First-principles data

| compound | system | method | remark | initial-state zinc 1s core-electron binding energy minus its mean value in the film without defects [eV] | initial-state contribution to the Zn 1s binding energy shift, referenced to the same atom with no defect present [eV] |
|---|---|---|---|---|---|
| amorphous phase of In-Ga-Zn-O with 2:1:3 cation stoichiometry | Zn atom (bonded to 5 O; 3.58 Å from the defect) at interstitial H (charge -1; as a hydroxyl; nearest metals Zn at 2.4 Å, Ga at 2.5 Å, Ga at 2.5 Å, Ga at 2.6 Å and Zn at 3.3 Å) | r2SCAN | not checked against measurements; a learned potential made the glass; metals trap two of the electrons, and in HSE06 such forms are almost never as stable as charge +1; includes a lasting rearrangement of the glass; without the cell's charged background, about 0.2 eV higher per unit of positive charge; with the core hole its sign may differ | -0.39 | 0.19 |
| amorphous Ga-Zn oxide (Ga:Zn = 1:1) | Zn atom (bonded to 4 O; 3.82 Å from the defect) at an O vacancy with one H 4.0 Å away (charge -1; as H on metal; the missing O was bonded to 2 Ga and 2 Zn; the metals nearest to the vacant site are Ga at 1.3 Å, Zn at 1.8 Å, Zn at 2.1 Å, Zn at 3.2 Å and Zn at 3.4 Å) | r2SCAN | not checked against measurements; a learned potential made the glass; metals trap two of the electrons; without the cell's charged background, about 0.2 eV higher per unit of positive charge; with the core hole its sign may differ | -0.05 | 0.07 |